DFT results

| formula | symmetry | theory | result |
|---|---|---|---|
| Mn2Cl5 | P21 | r²SCAN+U+rVV10 | E_f -1.39 eV per atom |
| SrCrAcO4 | I4mm | r²SCAN+U | calculated E_gap 2.73 eV |